| Compound | Symmetry | System | Method | Remark | Theoretical band gap [eV] | lab value |
|---|---|---|---|---|---|---|
| Fe2PbOS2 | Pmmn | on the lattice of BaFe2OS2 | DFT-LDA | - | 0.00 | - |
| AlGaAsSb | P3m1 | at 1 GPa | DFT-LDA | - | 0.00 | - |
| α-cristobalite SiO2 | P41212 | +2% uniaxial strain along [001], other dimensions held | DFT-LDA | - | 5.41 | unstrained SiO2 (phase not stated): band gap 9.0 eV (indirect) |
| intermetallic NiAl | R-3m | on the lattice of NiPt | PW91 | - | 0.00 | unstrained NiAl (CsCl structure, Pm-3m): band gap 0 eV (metallic, no gap) |
| Li2TaNbO6 | R3 | +2% biaxial strain in the (0001) plane | HSE06@PBE | - | 5.39 | - |
| ceria (CeO2) | Fm-3m | +2% biaxial strain in the (111) plane, other dimensions held | GGA-PBEsol | - | 1.85 | unstrained CeO2 (Fm-3m): band gap 3.2 eV (bulk) |
| WTeO6 | P4mm | - | r²SCAN | - | 1.26 | - |
| C | Fd-3m | - | GW (G0W0 from PBE) | - | 5.49 | band gap 5.5 eV (diamond, 300 K) |
| fcc CrH2 | - | - | r²SCAN | not the ground state | 0.00 | - |
| CdZnS2 | R3m | on the lattice of CdZnSe2 | GGA-PBEsol | - | 0.93 | - |
| HfS2 | P63mc | - | DFT-LDA | - | 0.81 | HfS2 (P-3m1): band gap 1.96 eV (indirect) |
| SnSi5Ge6 | C2 | +2% biaxial strain in the (010) plane, other dimensions held | HSE06@PBE | - | 0.84 | - |